Crystal & Case & Method & Remark & Result \\
\hline
otherwise clean AlAs(110) surface & reaction C2H5* → H* + C2H4(g) (β-hydride elimination; the group's β H atom goes to a surface As atom that is bonded to its site) at two bonded surface atoms (Al-C2H5 and bare As), lateral cell area of 1.36 nm² & r2SCAN+rVV10 & not checked against measurements & ΔE_rxn (separated products) 1.78 eV; ΔE_rxn (adsorbed products, before desorption) 0.94 eV; desorption energy of the volatile product 0.84 eV \\
reaction Ta((CH3)3CN)(N(CH3)2)3* → Ta(N(CH3)2)3* + (CH3)3CN* on Si-terminated TaSi2(10-12) & - & optB88-vdW//rev-vdW-DF2 & this method puts whole depositions too far uphill & ΔE_rxn (species adsorbed separately) -1.23 eV \\
H-transfer step from adsorbed CH2C(O)CHCCHC to the Ru(0001) surface, CH2C(O)CHCCHC* → CHC(O)CHCCHC* + H* & - & rev-vdW-DF2 & not checked against measurements & ΔE_rxn (species adsorbed separately) 0.24 eV \\
breakdown of CHOH already adsorbed on tungsten (110) into CH* and OH* & - & optB88-vdW//rev-vdW-DF2 & not checked against measurements & ΔE_rxn (species adsorbed separately) -2.24 eV \\
surface reaction Mo(HCl)(NH)Cl3(ads) → Mo(NH)Cl3(ads) + HCl(ads) on Mo/N-terminated β-Mo2N(001) & - & rev-vdW-DF2 & this method puts whole depositions too far uphill; the program warned about an electronic state & ΔE_rxn (species adsorbed separately) -0.04 eV \\
bare MgO(100) & ligand transfer O* + Hhfac → O-H* + hfac*, which hands hfac to a top Mg atom (originally bonded to 5 O), 1.41 nm² cell & RPBE//r2SCAN+rVV10 & not checked against measurements & energy of the product relative to the separated reactants -0.19 eV \\
splitting of Co(CO)(NO)* into Co(CO)* and NO* on the CoSi2(111) surface with silicon as the outermost layer & - & r2SCAN+rVV10//rev-vdW-DF2 & this method puts whole depositions too far uphill & ΔE_rxn (species adsorbed separately) -0.10 eV \\
amorphous SiO2 with 4.1 OH per nm² & reaction O-[C4H12NSi]* + MoO2Br2 → O-MoOBr2(O[C4H12NSi])* at a full inhibitor layer of bis(dimethylamino)dimethylsilane (bound by SiMe2(NMe2)2 + H* → SiC4H12N* + C2H7N; 2.1 per nm²), less one molecule per cell,, 1.45 nm² cell & optB88-vdW//r2SCAN+rVV10 & not checked against measurements; one patch of a glass that a learned potential made; the reference layer relaxed to a lower form; the slab has a lower form & reaction energy to the adsorbed products, relative to the separated reactants -0.63 eV \\